Simulation summary

compound; space group; method; result
Ni2PdSe6; C2/m; r2SCAN+rVV10; B0 62 GPa
Co13 Pt3; P-6m2; DFT-r2SCAN; "avg. Bader vol. (Co) 10.5 Å^3; avg. Bader vol. (Pt) 17.1 Å^3"